Simulation summary

formula	symmetry	case	functional	remark	result
Mg3CdTe4	#215	W replacing Mg, ordered compound, μi set to the pure elements	HSE06	a hybrid suits this metal reservoir poorly; not checked against measurements	formation energy with Fermi level in mid gap 5.32 eV; most stable charge with Fermi level in mid gap 1 e; formation energy with Fermi level at valence band top (charge +2) 3.06 eV; formation energy with Fermi level at valence band top (charge +1) 3.95 eV; formation energy with Fermi level at valence band top (charge 0) 5.50 eV; formation energy with Fermi level at valence band top (charge -1) 7.98 eV
wurtzite aluminium nitride	#186	C replacing N adjacent to Ca replacing Al, charge +1, spin 1/2, about Cs symmetry, nucleus: Al with 3 N at 1.87 Å and 1 C at 1.97 Å, 3.3 Å from the atom with the most spin	HSE06	this charge is never the stable one; the isotropic part lacks core polarization	isotropic ²⁷Al hyperfine coupling a 5.89 MHz; axial ²⁷Al hyperfine coupling b (A∥ = a + 2b) -1.30 MHz